Calculated properties

Calculations on ordered Ti₀.₅Zr₀.₅N (space group C2/m) with DFT-PBE yield an average bond length from Ti to its 6 closest atoms of 2.196 Å.